When ZnNa2Ge2S6 (Cc) is calculated with LDA, the E_form is -0.73 eV/atom.
When Mg10Si3O18H4 (Pnn2) is calculated with optB86b-vdW, the bulk modulus B is 143 GPa. When Mg10Si3O18H4 (superhydrous phase B, Pnnm) is measured, the bulk modulus is 142.6 GPa (300 K, pressure derivative 5.8, quartz pressure standard, diamond anvil cell compression).